Calculated properties

r2SCAN shifted to the HSE06 gap gives weberite-type TaY3O7 in C222_1 a refractive index for 589 nm light polarised parallel to the a-axis of 2.04, a refractive index n_b at 589 nm of 2.04 and a n (E ∥ c, λ = 589 nm) of 1.98. r2SCAN+rVV10 shifted to the HSE06 gap gives AlGaMgSe4 in I-4 an ordinary index n_o at 589 nm (E ⊥ c) of 2.48 and a n (E ∥ c, λ = 589 nm) of 2.49. r2SCAN+rVV10 shifted to the HSE06 gap predicts that C2H3KS3 in P2_1/c has a n at 589 nm along the indicatrix axis 9° from the crystallographic c axis of 1.83, a refractive index n_b at 589 nm of 1.93 and an index of refraction at 589 nm approximately perpendicular to the bc-plane of 2.16. r2SCAN shifted to the HSE06 gap predicts that RuSnLi4O6 in C2 has a refractive index (589 nm, nearly ⊥ ab plane) of 2.11, an index of refraction at 589 nm along a principal axis tilted 27° from b of 2.71 and a 589 nm refractive index along an indicatrix axis inclined at 27° to a of 4.56. r2SCAN+U shifted to the HSE06 gap gives SnHfCrO6 in P-31c an ordinary index n_o at 589 nm (E ⊥ c) of 2.79 and a n (E ∥ c, λ = 589 nm) of 3.08. r2SCAN shifted to the HSE06 gap predicts that SrNpVO6 in P312 has an ordinary index n_o at 589 nm (E ⊥ c) of 2.54 and a n (E ∥ c, λ = 589 nm) of 1.98. r2SCAN shifted to the HSE06 gap gives B2S3 in Cc a refractive index for 589 nm light polarised parallel to the a-axis of 2.64, a RI (λ = 589 nm, ⊥ ab plane) of 2.67 and a refractive index n_b at 589 nm of 2.69. r2SCAN+rVV10 shifted to the HSE06 gap gives C30H22N2 in P-1 an index of refraction at 589 nm along a principal axis tilted 20° from b of 1.72, a n at 589 nm along the indicatrix axis 40° from the crystallographic c axis of 2.08 and a 589 nm refractive index along an indicatrix axis inclined at 42° to a of 2.52. r2SCAN shifted to the HSE06 gap gives TlSCN in Pbcm a refractive index for 589 nm light polarised parallel to the a-axis of 2.39, a refractive index n_b at 589 nm of 2.44 and a n (E ∥ c, λ = 589 nm) of 2.09. r2SCAN shifted to the HSE06 gap gives Na3PaNp2N6 in C2/m a n at 589 nm along the indicatrix axis 26° from the crystallographic c axis of 2.18, a refractive index n_b at 589 nm of 2.75 and a 589 nm refractive index along an indicatrix axis inclined at 39° to a of 2.98. r2SCAN shifted to the HSE06 gap+SOC gives Bi2Sn2S5 in P-3m1 an ordinary index n_o at 589 nm (E ⊥ c) of 3.98 and a n (E ∥ c, λ = 589 nm) of 4.12. r2SCAN shifted to the HSE06 gap gives CrMg2Y3S8 in R-3m an ordinary index n_o at 589 nm (E ⊥ c) of 2.47 and a n (E ∥ c, λ = 589 nm) of 2.49. r2SCAN shifted to the HSE06 gap gives ErPS4 in I41/acd an ordinary index n_o at 589 nm (E ⊥ c) of 2.46 and a n (E ∥ c, λ = 589 nm) of 2.52. r2SCAN+rVV10 shifted to the HSE06 gap predicts that C30H32N2 in P-1 has a n at 589 nm along the indicatrix axis 11° from the crystallographic c axis of 1.68, an index of refraction at 589 nm along a principal axis tilted 47° from b of 1.77 and a 589 nm refractive index along an indicatrix axis inclined at 33° to a of 1.86. r2SCAN shifted to the HSE06 gap predicts that Zn2Sn3O8 in C2/m has an index of refraction at 589 nm approximately perpendicular to the bc-plane of 1.92, a n at 589 nm along the indicatrix axis 4° from the crystallographic c axis of 1.99 and a refractive index n_b at 589 nm of 1.99. r2SCAN+rVV10 shifted to the HSE06 gap gives Tb3CeRb3Se8 in R-3m an ordinary index n_o at 589 nm (E ⊥ c) of 2.64 and a n (E ∥ c, λ = 589 nm) of 2.26. r2SCAN+rVV10 shifted to the HSE06 gap predicts that GaBa3Sb3 in Cmce has a refractive index for 589 nm light polarised parallel to the a-axis of 3.45, a refractive index n_b at 589 nm of 3.55 and a n (E ∥ c, λ = 589 nm) of 3.51. r2SCAN+rVV10 shifted to the HSE06 gap gives C16H28N6O18P4Zn2 in P-1 a 589 nm refractive index along an indicatrix axis inclined at 14° to a of 1.59, a n at 589 nm along the indicatrix axis 37° from the crystallographic c axis of 1.66 and an index of refraction at 589 nm along a principal axis tilted 45° from b of 1.69. r2SCAN shifted to the HSE06 gap predicts that Bi2EuO4Cl in P4/mmm has an ordinary index n_o at 589 nm (E ⊥ c) of 2.28 and a n (E ∥ c, λ = 589 nm) of 2.19. r2SCAN shifted to the HSE06 gap gives Mo2Ca5N7 in P-1 a n at 589 nm along the indicatrix axis 30° from the crystallographic c axis of 2.47, a 589 nm refractive index along an indicatrix axis inclined at 35° to a of 2.54 and an index of refraction at 589 nm along a principal axis tilted 34° from b of 2.75. r2SCAN shifted to the HSE06 gap predicts that Li2Na2SeS in P4mm has an ordinary index n_o at 589 nm (E ⊥ c) of 2.06 and a n (E ∥ c, λ = 589 nm) of 2.08. r2SCAN+rVV10 shifted to the HSE06 gap gives Cd5CaCl12 in C2/m a RI (λ = 589 nm, ⊥ ab plane) of 1.82, a refractive index n_b at 589 nm of 1.86 and a refractive index for 589 nm light polarised parallel to the a-axis of 1.86. r2SCAN shifted to the HSE06 gap+SOC gives Ga2PoSe2 in I4_1md an ordinary index n_o at 589 nm (E ⊥ c) of 3.33 and a n (E ∥ c, λ = 589 nm) of 3.17. r2SCAN shifted to the HSE06 gap gives AgAsS2O8 in R-3 an ordinary index n_o at 589 nm (E ⊥ c) of 1.95 and a n (E ∥ c, λ = 589 nm) of 1.98.